When ordered Mg0.5Cd0.5Te (space group P3m1) is calculated with HSE06 with spin–orbit coupling, the intrinsic electrical conductivity divided by the relaxation time at 900 K is 0.0011 ×10¹⁸ per Ω m s.